Computed values

* tungsten carbide [P$\bar{6}$m2], free-standing 1.19 nm diameter [10-10] nanowire, 54 atoms per unit cell, composition W$_{27}$C$_{27}$: PBEsol on rescaled r2SCAN geometries (remark: not checked against measurements) E − E$_{bulk}$ per atom at 0 K 1.011 eV/atom, effective surface energy γ$_{eff}$ at 0 K (excess energy per nominal area) 4.66 J/m²
* cobalt monosilicide [P2$_1$3], free-standing 0.42 nm diameter [110] nanowire, 8 atoms per unit cell, composition Co$_4$Si$_4$: DFT (r2SCAN) (remark: not checked against measurements; partly reconstructed from the ideal cut; magnetic here, unlike the bulk, perhaps spuriously) E − E$_{bulk}$ per atom at 0 K 1.612 eV/atom, effective surface energy γ$_{eff}$ at 0 K (excess energy per nominal area) 2.55 J/m²
* Rh [Fm-3m], free-standing 1.21 nm thick (110) film, 9 atomic layers: DFT (r2SCAN) (remark: not checked against measurements; magnetic here, unlike the bulk, perhaps spuriously) E − E$_{bulk}$ per atom at 0 K 0.368 eV/atom, effective surface energy γ$_{eff}$ at 0 K (excess energy per nominal area) 2.59 J/m²
* ruthenium monosilicide [Pm$\bar{3}$m], free-standing 0.56 nm diameter [111] nanowire, 10 atoms per unit cell, composition Ru$_5$Si$_5$: PBEsol on rescaled r2SCAN geometries (remark: not checked against measurements) E − E$_{bulk}$ per atom at 0 K 1.456 eV/atom, effective surface energy γ$_{eff}$ at 0 K (excess energy per nominal area) 2.64 J/m²
* cobalt [P6$_3$/mmc], free-standing 0.2 nm thick (0001) film, 1 ML thick: r2SCAN on rescaled PBEsol geometries (remark: not checked against measurements) E − E$_{bulk}$ per atom at 0 K 1.623 eV/atom, effective surface energy γ$_{eff}$ at 0 K (excess energy per nominal area) 2.45 J/m²
* IrAl [Pm-3m], free-standing 0.75 nm thick (100) film, 5 atomic layers, both faces Al-terminated: RPBE on rescaled r2SCAN geometries (remark: not checked against measurements) energy ΔE above the bulk crystal at T = 0 K with Al metal as the reservoir for atoms in excess of stoichiometry 0.334 eV/atom, surface energy per nominal area at 0 K (excess atoms referenced to Al metal) 1.46 J/m²
* cobalt aluminide [Pm$\bar{3}$m], free-standing 2.4 nm thick (110) film, thickness of 12 atomic planes: RPBE on rescaled PBEsol geometries (remark: not checked against measurements) E − E$_{bulk}$ per atom at 0 K 0.119 eV/atom, effective surface energy γ$_{eff}$ at 0 K (excess energy per nominal area) 1.96 J/m²
* copper dialuminide [I4/mcm], free-standing 1.98 nm thick (110) film, 19 atomic layers thick, Al surface and Cu subsurface layers on each side, 0.77 Å apart before relaxation: RPBE on rescaled r2SCAN geometries (remark: not checked against measurements) energy ΔE above the bulk crystal at T = 0 K with Cu metal as the reservoir for atoms in excess of stoichiometry 0.077 eV/atom, surface energy per nominal area at 0 K (excess atoms referenced to Cu metal) 0.81 J/m²